Calculated properties

[rev-vdW-DF2] (0001)-oriented alpha-quartz SiO2 substrate with 9.7 geminal surface hydroxyls per nm², ordered monolayer of the aminosilane C22H49NSi (O-H* + R-SiMe2(NMe2) → O-SiMe2R* + HNMe2, R = octadecyl), 1.95 molecules per nm², 2 per cell: number of gauche dihedrals in the tail chains = 0 per cell, number of adsorbate–surface bonds averaged over the molecules = 1 per molecule, average length of the bonds between the molecule's silicon and surface oxygen = 1.71 Å
[rev-vdW-DF2] Ag(111) (clean surface), ordered monolayer of the phosphonic acid C18H39O3P (R-PO(OH)2 → RPO3H* + ½ H2, R = octadecyl), 3.47 molecules per nm², 1 per cell: number of gauche dihedrals in the tail chains = 0 per cell, number of adsorbate–surface bonds averaged over the molecules = 3 per molecule, average length of the bonds between the molecule's oxygen and surface silver = 2.40 Å
[rev-vdW-DF2] bare (111) surface of Cu2O, ordered monolayer of the phosphonic acid C11H26NO3P (R-PO(OH)2 → RPO3H* + H*, R = 11-aminoundecyl, H* on a surface anion), 4.84 molecules per nm², 3 per cell (remark: a non-stoichiometric surface may be more stable; not every molecule is bonded to the surface; protons moved, so the layer isn't quite the equation's product; includes a rearrangement of the surface): number of gauche dihedrals in the tail chains = 0 per cell, number of adsorbate–surface bonds averaged over the molecules = 0.67 per molecule, average length of the bonds between the molecule's oxygen and surface copper = 1.89 Å
[rev-vdW-DF2] bare W(110), ordered monolayer of the phosphonic acid C12H24F3O3P (R-PO(OH)2 → RPO3H* + ½ H2, R = 12,12,12-trifluorododecyl), 4.04 molecules per nm², 2 per cell: number of gauche dihedrals in the tail chains = 0 per cell, number of adsorbate–surface bonds averaged over the molecules = 3 per molecule, average length of the bonds between the molecule's oxygen and surface tungsten = 2.29 Å
[rev-vdW-DF2] Ir(111) (clean surface), ordered monolayer of the phosphonic acid C8H19O3P (R-PO(OH)2 → RPO3H* + ½ H2, R = octyl), 3.93 molecules per nm², 1 per cell: number of gauche dihedrals in the tail chains = 0 per cell, number of adsorbate–surface bonds averaged over the molecules = 2 per molecule, average length of the bonds between the molecule's oxygen and surface iridium = 2.16 Å
[rev-vdW-DF2] Mo(110) (clean surface), ordered monolayer of the alkyne C20H38 (R-C≡CH → RCC* + ½ H2, R = octadecyl), 4.77 molecules per nm², 1 per cell: number of gauche dihedrals in the tail chains = 0 per cell, number of adsorbate–surface bonds averaged over the molecules = 6 per molecule, average length of the bonds between the molecule's carbon and surface molybdenum = 2.22 Å
[rev-vdW-DF2] bare (0001) surface of α-Al2O3, ordered monolayer of the thiol C12H26S (R-SH → RS* + H*, R = dodecyl, H* on a surface anion), 3.41 molecules per nm², 2 per cell: number of gauche dihedrals in the tail chains = 0 per cell, number of adsorbate–surface bonds averaged over the molecules = 1 per molecule, average length of the bonds between the molecule's sulfur and surface aluminum = 2.21 Å
[rev-vdW-DF2] Co(0001) (clean surface), ordered monolayer of the phosphonic acid C4H11O3P (R-PO(OH)2 → RPO3H* + ½ H2, R = butyl), 3.17 molecules per nm², 1 per cell: number of gauche dihedrals in the tail chains = 0 per cell, number of adsorbate–surface bonds averaged over the molecules = 2 per molecule, average length of the bonds between the molecule's oxygen and surface cobalt = 2.05 Å
[rev-vdW-DF2] bare anatase TiO2(101) slab, ordered monolayer of the amine C12H27N (R-NH2 → RNH2*, R = dodecyl), 3.45 molecules per nm², 2 per cell: number of gauche dihedrals in the tail chains = 0 per cell, number of adsorbate–surface bonds averaged over the molecules = 1 per molecule, average length of the bonds between the molecule's nitrogen and surface titanium = 2.30 Å
[rev-vdW-DF2] Cu(100) (clean surface), ordered monolayer of the carboxylic acid C11H5F17O2 (R-COOH → RCOO* + ½ H2, R = 1H,1H,2H,2H-perfluorodecyl), 3.16 molecules per nm², 1 per cell: number of gauche dihedrals in the tail chains = 1 per cell, number of adsorbate–surface bonds averaged over the molecules = 3 per molecule, average length of the bonds between the molecule's oxygen and surface copper = 2.08 Å
[rev-vdW-DF2] unmodified HfO2(001) in the monoclinic phase, ordered monolayer of the alcohol C4H10O (R-OH → RO* + H*, R = butyl, H* on a surface anion), 2.53 molecules per nm², 2 per cell: number of gauche dihedrals in the tail chains = 0 per cell, number of adsorbate–surface bonds averaged over the molecules = 2 per molecule, average length of the bonds between the molecule's oxygen and surface hafnium = 2.15 Å
[rev-vdW-DF2] bare (100) surface of TiN, ordered monolayer of the phosphonic acid C12H27O3P (R-PO(OH)2 → RPO3H* + ½ H2, R = dodecyl), 3.2 molecules per nm², 2 per cell: number of gauche dihedrals in the tail chains = 0 per cell, number of adsorbate–surface bonds averaged over the molecules = 2 per molecule, average length of the bonds between the molecule's oxygen and surface titanium = 2.09 Å
[rev-vdW-DF2] H-passivated Si(100)-2×1 surface with H–Si–Si–H dimers, ordered monolayer of the alkene C12H7F17 (Si-H* + R-CH=CH2 → Si-CH2CH2R*, R = 1H,1H,2H,2H-perfluorodecyl), 3.38 molecules per nm², 2 per cell: number of gauche dihedrals in the tail chains = 0 per cell, number of adsorbate–surface bonds averaged over the molecules = 1 per molecule, average length of the bonds between the molecule's carbon and surface silicon = 1.92 Å
[rev-vdW-DF2] Ru(0001) (clean surface), ordered monolayer of the phosphonic acid C12H27O3P (R-PO(OH)2 → RPO3* + H2, R = dodecyl), 4.54 molecules per nm², 2 per cell: number of gauche dihedrals in the tail chains = 0 per cell, number of adsorbate–surface bonds averaged over the molecules = 3 per molecule, average length of the bonds between the molecule's oxygen and surface ruthenium = 2.04 Å
[rev-vdW-DF2] Ge(100)-(2×1), with one H on each dimer atom, ordered monolayer of the alkyne C14H26 (Ge-H* + R-C≡CH → Ge-CH=CHR*, R = dodecyl), 3.13 molecules per nm², 1 per cell: number of gauche dihedrals in the tail chains = 0 per cell, number of adsorbate–surface bonds averaged over the molecules = 1 per molecule, C–Ge adsorption bond length (C of the molecule, Ge of the surface) = 1.96 Å
[rev-vdW-DF2] bare monoclinic ZrO2(-111), ordered monolayer of the amine C12H27N (R-NH2 → RNH2*, R = dodecyl), 2.25 molecules per nm², 1 per cell: number of gauche dihedrals in the tail chains = 0 per cell, number of adsorbate–surface bonds averaged over the molecules = 1 per molecule, N–Zr adsorption bond length (N of the molecule, Zr of the surface) = 2.39 Å
[rev-vdW-DF2] Ta(110) (clean surface), ordered monolayer of the thiol C8H18S (R-SH → RS* + ½ H2, R = octyl), 4.35 molecules per nm², 1 per cell: number of gauche dihedrals in the tail chains = 0 per cell, number of adsorbate–surface bonds averaged over the molecules = 4 per molecule, average length of the bonds between the molecule's sulfur and surface tantalum = 2.59 Å
[rev-vdW-DF2] unmodified WO3(001) in the monoclinic phase, ordered monolayer of the thiol C12H23F3S (R-SH → RS* + H*, R = 12,12,12-trifluorododecyl, H* on a surface anion), 1.84 molecules per nm², 1 per cell (remark: protons moved, so the layer isn't quite the equation's product): number of gauche dihedrals in the tail chains = 0 per cell, number of adsorbate–surface bonds averaged over the molecules = 1 per molecule, S–W adsorption bond length (S of the molecule, W of the surface) = 2.81 Å
[rev-vdW-DF2] Au(111) (clean surface), ordered monolayer of the phosphonic acid C12H27O3P (R-PO(OH)2 → RPO3* + H2, R = dodecyl), 3.43 molecules per nm², 1 per cell (remark: without the herringbone reconstruction): number of gauche dihedrals in the tail chains = 0 per cell, number of adsorbate–surface bonds averaged over the molecules = 3 per molecule, average length of the bonds between the molecule's oxygen and surface gold = 2.17 Å
[rev-vdW-DF2] Rh(111) (clean surface), ordered monolayer of the thiol C18H38S (R-SH → RS* + ½ H2, R = octadecyl), 5.36 molecules per nm², 1 per cell: number of gauche dihedrals in the tail chains = 0 per cell, number of adsorbate–surface bonds averaged over the molecules = 3 per molecule, average length of the bonds between the molecule's sulfur and surface rhodium = 2.45 Å
[rev-vdW-DF2] (0001) face of beta-Si3N4 covered with 6.0 OH and 6.0 NH per nm², ordered monolayer of the silanetriol C4H12O3Si (O-H* + R-Si(OH)3 → O-Si(OH)2R* + H2O, R = butyl), 2 molecules per nm², 1 per cell (remark: the silanes aren't cross-linked): number of gauche dihedrals in the tail chains = 0 per cell, number of adsorbate–surface bonds averaged over the molecules = 1 per molecule, Si–O adsorption bond length (Si of the molecule, O of the surface) = 1.69 Å